| formula | space group | case | theory | remark | result |
|---|---|---|---|---|---|
| TiWAl6 | P4/mmm, #123 | - | PBE | - | volumetric mass density 5.294 g/cm3; average distance from each atom to its closest neighbor 2.701 Å; cell length a 3.820 Å; unit cell dimension c 8.461 Å; avg. NN distance at the W site (12 neighbors) 2.802 Å |
| Ca4Fe7Ni2O17 | P1 | - | PBE+U | - | net magnetic moment μ 0.3 μB/atom |
| WMoAl10 | P312 | -1% uniaxial strain along [1-100] | PET-MAD-S 1.6 (machine-learned potential) | - | strain-induced change in total energy 0.976 meV atom⁻¹; σ_uniaxial (tensile > 0) -2.159 GPa |
| ordered Sn0.5Si0.5O2 | P2, #3 | biaxial ε_∥ = -0.8%, (100) plane | rigid-ion Morse (force field) | - | cell volume per atom 15 Å3/atom |
| LiSbF6 | R-3, #148 | - | PBE0@PBE | - | calculated direct band gap 8.346 eV |
| PbSe | - | free-standing 2D crystal, -1% in-plane uniaxial strain perpendicular to the shortest lattice vector | LDA | - | m_e* 0.11 mₑ |
| brannerite-type CdV2O6 | C2/m | +1% biaxial strain in the (010) plane | r2SCAN+rVV10 | - | m_e* 1.70 mₑ |
| K3InCl6 | Fm-3m, #225 | under 4.5 GPa | LDA | doubtful | m_h* (harmonic average over directions) 1.493 mₑ |
| Au2Ag3In5Sn2 | Cm | +1% biaxial strain in the (001) plane | PBEsol | - | DOS within ~0.4 eV of E_F 0.366 states/eV per atom |
| MgO2 | I41/amd | - | PBE | - | cell volume per atom 13 Å3/atom |
| Hf3SiO8 | Immm, #71 | +0.8% uniaxial strain parallel to [010] | PBE | - | cell volume per atom 12 Å3/atom |
| In2NP | R3m, #160 | - | SevenNet-0 (machine-learned potential) | - | formation energy 0.1 eV per atom |